Computed values

r2SCAN ΔSCF on r2SCAN+rVV10 geometries predicts that a C atom (in C7H20HfN3; bonded to 3 H and C; one of 2 alike) of the adsorbed product of the step O-Hf(NEtMe)3* + MeNH2 → O-Hf(NHMe)(NEtMe)2* + HNEtMe (earlier: Hf(NEtMe)4 binds at O-H and loses NEtMe as HNEtMe) on (101) surface of α-cristobalite SiO2 with a single-silanol density of 4.9 nm⁻² (surface concentration Γ = 0.61 nm⁻²) (remark: not checked against measurements; the product may have lower forms) has a shift in C 1s binding energy from that of C bonded to 3 H and another C in tetrakis(ethylmethylamino)hafnium vapour of -0.36 eV, an initial-state part of the C 1s shift (relative to C bonded to 3 H and C in gaseous Hf(NEtMe)4) of 0.25 eV and a final-state (screening) part of the C 1s shift (relative to C bonded to 3 H and C in gaseous Hf(NEtMe)4) of -0.61 eV.